## low quartz (silica), silicon-site vacancy complexed with a zirconium-for-silicon substitution, net spin 1 μB at charge -1 and 0 μB at charge -2
DD-r2SCAN results
remark: the same atoms are lower as another defect; it has rearranged away from the named sites; such values missed their lab check
Franck–Condon shift d$_{FC}$ in charge state -1, from the geometry of charge state -2: 1.79 eV
Huang-Rhys parameter for charge state -1, from the relaxed geometry of charge state -2: 47
ħΩ (charge -1, -1/-2 configuration coordinate): 33 meV
Franck–Condon shift d$_{FC}$ in charge state -2, from the geometry of charge state -1: 1.85 eV
Huang-Rhys parameter for charge state -2, from the relaxed geometry of charge state -1: 43
ħΩ (charge -2, -1/-2 configuration coordinate): 37 meV

## the reaction SiH3N(CH3)2* → N(CH3)2* + SiH3* on Ni/Si-terminated NiSi(111) precovered with 0.6 iPr-dad per nm², 1.54 nm² cell, iPr-dad: 1,4-diisopropyl-1,4-diazabutadiene
harmonic transition-state theory on RPBE//rev-vdW-DF2 results
remark: may be too fast, as any rise to the separated fragments isn't counted
log10 of the reactive uptake coefficient at 300 °C, excluding site blocking by the layer: -6.6

## Re substituting for Pd in amorphous Pd$_{80}$Si$_{20}$, mean over sites
r2SCAN results
remark: not checked against measurements; a learned potential made the glass
formation energy of the substitutional atom, bulk Re and Pd references: 2.00 eV

## Mg diffusion along the Σ19 (331)[1-10] symmetric tilt grain boundary in fcc Al
r2SCAN results
remark: this method missed its lab check
E$_{m}$(Mg_Al–V_Al) along [1$\bar{1}$0]: 0.86 eV
E$_{m}$(Mg_Al–V_Al) along [11$\bar{6}$]: 1.19 eV